Calculated properties

Within HSE06 hybrid DFT, monoclinic RbAuO₂ (space group P2₁/m) (remark: doubtful: two programs disagree under PBEsol) is found to have a lattice constant a of 4.794 angstrom. Within GGA-PBEsol, substitutional Nb on the U site (next to 2 Fe and 12 Si) in monoclinic U₃Fe₂Si₇ (space group P2/m) (1 in 6) is found to have a lattice constant a of 3.961 angstrom, a b lattice parameter of 3.930 angstrom, a c-axis length of 12.01 angstrom, a mean distance between the dopant and its 14 nearest neighbours of 2.851 angstrom and a relative change in volume per atom of -1.920 %. Substitutional Pb on the Cu site in cubic PtCu₃ (space group Pm3̄m) (1 in 24) was studied in r2SCAN meta-GGA, where its lattice constant a equals 3.721 angstrom, its mean distance between the dopant and its 12 nearest neighbours equals 2.735 angstrom and its relative change in volume per atom equals 3.068 %. tetragonal NbWMo₁₄ (space group P4/mmm) was studied in r2SCAN meta-GGA, where its lattice constant a equals 6.318 angstrom and its c-axis length equals 6.318 angstrom. Within r2SCAN meta-GGA, orthorhombic Zr₃ZnN (space group Cmcm) is found to have a lattice constant a of 3.353 angstrom, a b lattice parameter of 11.48 angstrom, a c-axis length of 8.886 angstrom, a mass density of 6.857 g/cm^3, an average nearest-neighbor distance of 2.373 angstrom and a minimum distance between any two atoms of 2.259 angstrom. Substitutional Ag on the In site in orthorhombic La₂InBi₅ (space group Cmmm) (1 in 4) was studied in r2SCAN meta-GGA, where its lattice constant a equals 9.454 angstrom, its b lattice parameter equals 10.15 angstrom, its c-axis length equals 5.101 angstrom, its mean distance between the dopant and its 12 nearest neighbours equals 3.460 angstrom and its relative change in volume per atom equals -0.722 %. Within r2SCAN meta-GGA, monoclinic ordered K₁.₅Na₀.₅AgAs (space group Cm) is found to have a lattice constant a of 15.84 angstrom, a b lattice parameter of 11.75 angstrom and a c-axis length of 12.43 angstrom. Substitutional Lu on the Sc site (site 3 of 3) in monoclinic Sc₅AsTe₅ (space group C2/m) (1 in 20) was studied in r2SCAN meta-GGA, where its lattice constant a equals 12.96 angstrom, its b lattice parameter equals 5.816 angstrom, its c-axis length equals 8.184 angstrom, its mean distance between the dopant and its 6 nearest neighbours equals 2.933 angstrom and its relative change in volume per atom equals 0.569 %. Within r2SCAN meta-GGA, P substituting for Ge (site 5 of 5) in Ge5Si3C6 (space group Cm) (1 in 20) is found to have a lattice constant a of 23.70 angstrom, a b lattice parameter of 3.238 angstrom, a c-axis length of 4.730 angstrom, a mean distance between the dopant and its 2 nearest neighbours of 1.914 angstrom and a relative change in volume per atom of -0.713 %. Substitutional Si on the In site (site 3 of 3) in monoclinic ordered In₀.₃₇₅Ga₀.₁₂₅Al₀.₅As (space group Cm) (1 in 6) was studied in r2SCAN meta-GGA, where its lattice constant a equals 26.81 angstrom, its b lattice parameter equals 4.102 angstrom, its c-axis length equals 7.155 angstrom, its mean distance between the dopant and its 4 nearest neighbours equals 2.436 angstrom and its relative change in volume per atom equals -1.247 %. ZrPt2S2Se4 (space group P3m1) was studied in r²SCAN+D3(BJ), where its lattice constant a equals 3.688 angstrom and its c-axis length equals 16.50 angstrom. As measured, Ca2GeO4 (I4/mmm) has a = 3.7, c = 11.88 Å (K2NiF4 type, 298 K, X-ray powder diffraction) and a density of 4.42 g/cm³ (K2NiF4 type, 298 K, X-ray density, X-ray powder diffraction). K2NiF4-type dicalcium germanate (space group I4/mmm) was studied in HSE06 hybrid DFT, where its lattice constant a equals 5.280 angstrom, its b lattice parameter equals 5.280 angstrom, its c-axis length equals 11.72 angstrom, its mass density equals 4.407 g/cm^3, its average nearest-neighbor distance equals 1.986 angstrom and its average bond length from Ca to its 9 closest atoms equals 2.552 angstrom. Sb substituting for Zr (6-fold site) in hexagonal ZrO (space group P-62m) (5.56% Sb) was studied in r2SCAN meta-GGA, where its lattice constant a equals 5.298 angstrom, its c-axis length equals 3.236 angstrom, its mean distance between the dopant and its 6 nearest neighbours equals 2.459 angstrom and its relative change in volume per atom equals 1.891 %. Within r2SCAN meta-GGA, substitutional Pb on the Ti site in Ruddlesden-Popper distrontium titanate (1 in 5) is found to have a lattice constant a of 3.955 angstrom, a c-axis length of 12.60 angstrom, a mean distance between the dopant and its 6 nearest neighbours of 2.111 angstrom and a relative change in volume per atom of 3.572 %. Within r2SCAN meta-GGA, rhombohedral NaRuBi₂O₆ (space group R3) is found to have a lattice constant a of 5.675 angstrom and a c-axis length of 14.54 angstrom. orthorhombic Ag₃Cu₇ (space group Pmmm) was studied in r2SCAN meta-GGA, where its lattice constant a equals 2.846 angstrom, its b lattice parameter equals 2.919 angstrom, its c-axis length equals 15.93 angstrom, its mass density equals 9.645 g/cm^3, its average nearest-neighbor distance equals 2.544 angstrom and its minimum distance between any two atoms equals 2.459 angstrom. Substitutional Br on the Te site (site 1 of 5) in rhombohedral ordered Cd₀.₂Hg₀.₂Zn₀.₆Te (space group R3m) (1 in 20) was studied in r2SCAN meta-GGA, where its lattice constant a equals 4.470 angstrom, its c-axis length equals 54.63 angstrom, its mean distance between the dopant and its 4 nearest neighbours equals 2.848 angstrom and its relative change in volume per atom equals 0.970 %. Substitutional Se on the P site (next to 1 Al and 3 Ga) in trigonal Ga₂AlBP₄ (space group P3m1) (1 in 16) was studied in r2SCAN meta-GGA, where its lattice constant a equals 3.716 angstrom, its c-axis length equals 12.33 angstrom, its mean distance between the dopant and its 4 nearest neighbours equals 2.483 angstrom and its relative change in volume per atom equals 1.264 %. Substitutional Re on the Bi site in rhombohedral bismuth triselenide (1 in 14) was studied in r²SCAN+rVV10, where its lattice constant a equals 4.126 angstrom, its c-axis length equals 29.00 angstrom, its mean distance between the dopant and its 6 nearest neighbours equals 2.583 angstrom and its relative change in volume per atom equals -1.844 %. Substitutional Zr on the Ti site in tetragonal ordered Hf₀.₅Ti₀.₅CuGe₂ (space group P4mm) (1 in 4) was studied in r2SCAN meta-GGA, where its lattice constant a equals 3.737 angstrom, its c-axis length equals 9.004 angstrom, its mean distance between the dopant and its 12 nearest neighbours equals 2.868 angstrom and its relative change in volume per atom equals 1.386 %. Within GGA-PBEsol, orthorhombic PuRuB₄ (space group Cmmm) (remark: not the ground state) is found to have a lattice constant a of 7.317 angstrom, a b lattice parameter of 9.370 angstrom and a c-axis length of 3.471 angstrom.